Crystal, Symmetry, Case, Theory, Formation energy [eV atom⁻¹]
ReSeS, P-1, -, vdW-DF-cx, -0.50
W2Re2Al3, I4/mmm, -, DFT (r2SCAN), -0.22
Al4Ga2O9, "P63cm, no. 185", -, DFT (r2SCAN), -2.79
Ti2O2F, I4/mmm, no spin, DFT (r2SCAN), -3.09
CsKHgGe, Ama2, -, r²SCAN+rVV10, -0.25
Mo7V, "P4/mmm, no. 123", -, DFT (r2SCAN), -0.06
OTl, "R-3m, no. 166", -, DFT (r2SCAN), -0.71
Y3SbTe6, C2/m, -, r²SCAN+rVV10, -1.23
ZnCoMn5N7, Cm, -, DFT (r2SCAN), -0.36
Ag3Au3Ge4P12Si6, "R3m, no. 160", -, DFT (r2SCAN), -0.16
Al2Cu2Li5, "P-3m1, no. 164", -, DFT (r2SCAN), -0.14
CoFeGe4, "Cmmm, no. 65", -, DFT (r2SCAN), 0.11